crystal & symmetry & method & energy of mixing from K2ZnSe2 and Rb2ZnSe2 in the Ibam structure [meV/atom] \\
\hline
K1 Rb1 Se2 Zn1 & Ima2 & AM05 & 3.048 \\